Computed values

We ran DFT (PBE) on a sheet of MoSSe (remark: doubtful) and found that its VBM depth below vacuum is 5.9 eV.
We ran r2SCAN+D3(BJ) on a sheet of SnSSe (+1.5% biaxial strain in its plane) (remark: doubtful) and found that its VBM depth below vacuum is 6.5 eV.
We ran DFT (PBE) on a sheet of WMoO6 (remark: doubtful) and found that its VBM depth below vacuum is 8.9 eV.
When a sheet of WS2 is calculated with PW91, the VBM depth below vacuum is 5.8 eV.
When a sheet of MnSb2F12 (+1.5% uniaxial strain in its plane, at right angles to a shortest lattice vector, other dimensions held) is calculated with DFT (r2SCAN), the VBM depth below vacuum is 8.6 eV.
When a sheet of WV2MoO10 is calculated with DFT (PBE), the VBM depth below vacuum is 5.7 eV.
When a sheet of InGa5Te5Se (+1.5% biaxial strain in its plane) is calculated with DFT (PBE) (remark: doubtful), the VBM depth below vacuum is 5.3 eV.
We ran DFT (r2SCAN) on a sheet of TiSnS4 (+1.2% biaxial strain in its plane) and found that its VBM depth below vacuum is 6.8 eV.